{"compound": "amorphous SiO2 with a methylated surface, used as a model of SiOCH, having 2.8 Si-CH3 and 1.4 OH per square nanometer", "system": "reaction [C8H18O3P]* + Ru(tmm)(CO)3 → [C8H18O3P]Ru(tmm)(CO)2* + CO (Ru(tmm)(CO)3 = tricarbonyl(trimethylenemethane)ruthenium) at a full inhibitor layer of octylphosphonic acid (bound by OctPO3H2 + OH* → PC8H18O3* + H2O; 0.7 per nm²), 1.45 nm² supercell, gas pressure 10 Pa", "method": "transition-state theory on r2SCAN+rVV10", "remark": "not checked against measurements; an unconfirmed saddle; one patch of a glass that a learned potential made; the separated products may be too high; the slab may have a lower form; with estimated vibrations", "log10 of the net turnover frequency in s⁻¹ at 150 °C, neglecting competing reactions": -17.3, "log10 of the net turnover frequency in s⁻¹ at 250 °C, neglecting competing reactions": -14.1, "log10 of the net turnover frequency in s⁻¹ at 350 °C, neglecting competing reactions": -11.9}